compound & case & method & remark & 1σ scatter in the centre of gravity of the oxygen K-edge absorption among 32 sites [eV] & E$_{centroid}$ (O K-edge XAS, 528–548 eV, 1 eV broadening, calibrated to expt. ZnO peak, avg. of the 4 sites bonded to 2 Ga + 1 Zn) [eV] & E$_{centroid}$ (O K-edge XAS, 528–548 eV, 1 eV broadening, calibrated to expt. ZnO peak, avg. of the 3 sites bonded to 1 Ga + 3 Zn) [eV] & site-averaged O K-edge XANES centroid for O coordinated by 1 In + 1 Ga + 1 Zn (3 sites, range 528–548 eV, broadening 1 eV, aligned to the experimental ZnO peak) [eV] & site-averaged O K-edge XANES centroid for O coordinated by 1 In + 1 Ga + 2 Zn (7 sites, range 528–548 eV, broadening 1 eV, aligned to the experimental ZnO peak) [eV] & E$_{centroid}$ (O K-edge XAS, 528–548 eV, 1 eV broadening, calibrated to expt. ZnO peak, avg. of the 3 sites bonded to 1 In + 3 Zn) [eV] \\
\hline
amorphous 1:1:2 indium-gallium-zinc oxide & O atom (of those within 4 Å) whose 1s level changes most at an O vacancy (charge 0) & r2SCAN with a full core hole & such values missed their lab check; a learned potential made the glass; some sites may ionize in a larger cell; some sites aren't minima in HSE06; some sites include a lasting rearrangement of the glass & 0.24 & 538.74 & 538.58 & 538.58 & 538.44 & 538.69 \\